DFT results

With B2GP-PLYP-D3(BJ)//ωB97X-D3(BJ), we obtain for the gas-phase dissociative electron attachment e⁻ + Ir(acac)(CO) → Ir(acac)⁻ + CO (acac: acetylacetonato) (remark: not checked against measurements; a ground state's spin is unsure) a minimum energy thermochemically required for the reaction at 0 K of 2.62 eV.
With rev-vdW-DF2, we obtain for an ordered monolayer of the sulfonic acid C10H5F17O3S (R-SO3H → RSO3* + ½ H2, R = 1H,1H,2H,2H-perfluorodecyl) on clean copper (111) surface (molecular coverage 3.04 nm⁻², 1 per periodic cell) (remark: this kind of calculation missed its lab check) a z_max(molecules) − z_max(uncoated surface), excluding H atoms of 13.9 Å.
With ωB97X-D3(BJ), we obtain for gaseous C7F8⁺ (doublet, cation of: octafluorotoluene) a shortest distance between bonded carbon and fluorine atoms of 1.293 Å, a maximum C–F bond length of 1.334 Å, a shortest C–C bond length of 1.390 Å and a longest C–C bond distance of 1.541 Å.
Calculations on an isolated neutral F–As atom pair (lowest state found, E(AB) − E(A) − E(B)) with scalar-relativistic ωB97M-V (remark: not checked against measurements) yield a V(r = 0.45 Å) of 817.6 eV, a V(r = 0.5 Å) of 600.1 eV, a V(r = 0.6 Å) of 343.7 eV, a V(r = 0.7 Å) of 208.0 eV, a V(r = 0.8 Å) of 122.6 eV and a V(r = 0.9 Å) of 69.57 eV.
Calculations on an isolated neutral S–Fe atom pair (lowest-lying state found, classical elastic scattering, repulsive part of the interaction, S initially at rest, vs. Fe lab kinetic energy) with scalar-relativistic r2SCAN (remark: not checked against measurements) yield a nuclear contribution to the stopping cross section at 274 eV of 368 eV Å², a nuclear contribution to the stopping cross section at 823 eV of 676 eV Å², a nuclear contribution to the stopping cross section at 2742 eV of 1150 eV Å² and a nuclear contribution to the stopping cross section at 8226 eV of 1600 eV Å².
With a mean-field microkinetic model on rev-vdW-DF2 (worse than guessing on published processes), we obtain for thermal ALD of CuAl2 on Al-terminated θ-CuAl2(001) from Cu(acac)2, then AlI3, then H2 (doses: 10 Pa for 2 s then 100 Pa for 10 s then 100 Pa for 10 s, with 5 s purges, acac: acetylacetonate) (remark: this model missed its lab check; the precursor already loosens a ligand as it lands; the model has no sink for the precursor's carbon, so any that stays limits growth; saturation is unsure, as dense layers rebuild the surface; no growth of CuAl2; that may be false, as this functional puts deposition too far uphill) a net areal density of Al atoms added per cycle at 400 °C of -0.0075 atoms/nm² and a net areal density of Cu atoms added per cycle at 400 °C of 0.00 atoms/nm².
Calculations on one Ni adatom on free-standing graphene with a H-saturated four-atom hole (one C and its three neighbours removed), one H per each of 6 edge atoms (at its adsorption site) with r2SCAN+rVV10 yield a q_Bader(Ni) of 0.43 e, a m_Hirshfeld(Ni) of 0.00 μ_B, a net spin moment of 0 μ_B and a minimum Ni–C distance of 1.86 Å.
Calculations on the aqueous cleavage of the Si-O bond of Si(OH)3-OH by OH⁻ (3 further explicit waters, etchant at 1 mol/L, associative path) with r2SCAN-D4/SMD//B3LYP-D4 (remark: this method missed its lab check) yield a complexation free energy at 25 °C (reactant complex minus separated reactants) of -13.6 kJ/mol, a G_rel of the 1st TS (forming Si–O bond, 25 °C, zero at separated reactants) of 37.7 kJ/mol, a Gibbs energy of the addition intermediate at 25 °C measured from the isolated reactants of 13.5 kJ/mol, a free energy of the second transition state (Si–O bond breaking) relative to the isolated reactants at 25 °C of 32.9 kJ/mol and a product-complex free energy at 25 °C, referenced to the free reactants of -16.3 kJ/mol.